When palladium substituting for gallium in gallium arsenide (charge state -1) is calculated with r²SCAN (remark: rough, as its electronic state depends on the k-points; rough, as an atom is too loosely held to be harmonic; sensitive to a small gap between the defect's levels), the Pd–As stretching force constant for the 3 nearest As neighbors is 6.0 eV/Å² and the k_stretch(Pd–As) for the 4th nearest As is 5.2 eV/Å².